At the vdW-DF-cx level, the (0001) surface of LiHg3 (space group P63/mmc) (9.6 Å film) shows a work function of 4.0 eV.
At the LDA level, a sheet of NbS2 (space group P63/mmc) (5 layers) shows a work function of 6.4 eV.
According to PBEsol, the (11-20) surface of Li4MgHg2Ge (space group R3m) (6.8 Å film) has a work function of 3.8 eV.
At the PBE level, a two-dimensional crystal of HfZrSn2Se8 (remark: doubtful) shows a work function of 5.8 eV.
At the PBE level, the (010) surface of CrB-type YGe (space group Cmcm) (5.4 Å film) shows a work function of 2.7 eV.
According to LDA, a (110) film of AlRu (about 8 Å thick, with Zr for the outermost Al) has a work function of 4.6 eV.
At the AM05 level, WN(10-10) surface (space group P63mc, no. 186) (10.0 Å thick layer) (remark: doubtful: the cells may differ in a second way, such as a distortion that only some of them made, so their differences needn't come from the stated change) shows a work function of 4.9 eV. Experimentally, WN (phase not stated) has a work function of 5 eV.
At the PBEsol level, the (11-20) surface of TaWMo (space group P3m1) (9.1 Å film) shows a work function of 4.7 eV.
At the PBEsol level, CoAgSn2(100) surface (space group Pmn21, no. 31) (5.8 Å thick layer) shows a work function of 4.3 eV.
At the revPBE level, RhPt(110) surface (space group P4/mmm, no. 123) (3.8 Å thick layer) shows a work function of 5.4 eV.
According to r²SCAN+SOC, Mo6C5(110) surface (space group C2/m, no. 12) (4.4 Å thick layer) has a work function of 3.9 eV.
At the PBE level, FeSi-type PtAl(001) surface (7.4 Å thick layer) shows a work function of 4.5 eV.
At the LDA level, a thin (111)-oriented layer of W (ca. 7 Å thick) shows a work function of 4.6 eV.
At the revPBE level, fcc Co(111) surface (12.0 Å thick layer) shows a work function of 4.6 eV. In the lab, Co (fcc, Fm-3m) shows a work function of 5 eV.
At the PBEsol level, Cr3TaCN3(11-20) surface (space group P3m1, no. 156) (6.9 Å thick layer) (remark: doubtful) shows a work function of 4.1 eV.
According to rev-vdW-DF2, a two-dimensional crystal of HfSeTe (space group P3m1, no. 156) (2 layers thick) (remark: doubtful) has a work function of 5.0 eV.
At the PBEsol level, the (10-10) surface of Ni2In3 (space group P-3m1) (3.8 Å film) shows a work function of 4.3 eV.
At the r2SCAN level, VMoNi4(110) surface (space group C2/m, no. 12) (4.9 Å thick layer) shows a work function of 4.4 eV.
According to PBEsol, NbVN2(11-20) surface (space group P3m1, no. 156) (9.2 Å thick layer) has a work function of 3.9 eV.
At the PBE level, the (111) surface of Mn (space group Fm-3m) (14.2 Å film) (remark: doubtful) shows a work function of 5.1 eV. In the lab, Mn (I-43m) shows a work function of 3.83 eV (average of many determinations).
According to PW91, YCu(110) surface (space group Pm-3m, no. 221) (12.1 Å thick layer) has a work function of 2.7 eV.
At the PBEsol level, the (100) surface of ε-HfH2 (space group I4/mmm) (5.2 Å film) shows a work function of 2.8 eV.
At the PBE level, fluorite-type NiSi2(110) surface (3.8 Å thick layer) shows a work function of 4.4 eV. As measured, NiSi2 (Fm-3m) has a work function of 5.03 eV.
According to PBE, a neutral Hf vacancy in a sheet of Hf2TiS6 (36-atom cell) has a work function of 6.5 eV.
According to PBEsol, a neutral tellurium antisite on the lead site in a sheet of PbSiCTe (36-atom supercell) (remark: doubtful) has a work function of 3.5 eV.
At the PBE level, a thin (100)-oriented layer of InBi (ca. 10 Å thick) shows a work function of 4.0 eV.
According to LDA, AuAgSn2(10-10) surface (space group P-3m1, no. 164) (3.7 Å thick layer) has a work function of 4.6 eV.
According to PBEsol, GaAl2(100) surface (space group C2/m, no. 12) (14.0 Å thick layer) has a work function of 4.2 eV.
According to PBEsol, CsCl-type ScRu(110) surface (9.0 Å thick layer) has a work function of 4.1 eV.
According to PBE, Pb substituting for In in a sheet of InGaSSe (1 in 9) (remark: doubtful) has a work function of 5.1 eV.
According to SCAN, a two-dimensional crystal of NbSnPtS6 (remark: doubtful) has a work function of 5.0 eV.
According to PBE, WRuO4(100) surface (space group Cmmm, no. 65) (10.2 Å thick layer) has a work function of 5.6 eV.